HSE12 gives In18Ga6SbSe23 (P31m) a computed maximum bandgap in the neighbourhood of the Fermi energy of 0.567 eV, a computed HOMO-LUMO energy gap ΔEHL of 0.223 eV and a maximum atom-resolved spin moment of 0.240 μB.

PBE0-1/3 gives a chromium dopant on a silicon site in thortveitite (Sc₂Si₂O₇) (1 in 8) a computed maximum bandgap in the neighbourhood of the Fermi energy of 5.928 eV, a computed HOMO-LUMO energy gap ΔEHL of 5.928 eV, a total spin magnetic moment of the cell of 2 μB and a maximum atom-resolved spin moment of 1.674 μB.